Formula & Space group & Case & Method & Energy relative to the unstrained cell [meV/atom] & Uniaxial stress, positive in tension [GPa] \\
\hline
B2PSb & R3m & +0.5% [0001] uniaxial strain & r2SCAN & 0.349 & 1.581 \\